Calculated properties

Cu3Al [Pmmn], Cu vacancy, site of multiplicity 4 and symmetry m.., with the a axis shorter than b by RPBE + dilute-defect thermodynamics (remark: the same calculation in r2SCAN missed its lab check on diffusion in compounds) => effective (Arrhenius) formation energy at 300 °C (stoichiometric crystal) 0.91 eV, effective (Arrhenius) formation energy at 300 °C (0.2 at.% excess Al) 0.85 eV, effective (Arrhenius) formation energy at 300 °C (0.2 at.% excess Cu) 0.98 eV
cubic InAs [F4̄3m, No. 216], substitutional scandium on the indium site (Sc_In), uncharged by DFT-PBEsol (remark: the host's gap nearly or wholly closes in this functional) => stretching force constant between Sc and As (the 4 nearest As) 5.3 eV/Å²